VCa₂Na₃O₆ in Fddd, orthorhombic / PBE+U / formation energy from the elements -2.54 eV/atom
Cu2GePAs in P4mm / PET-OMat-S (machine-learned potential) / formation energy from the elements 0.16 eV/atom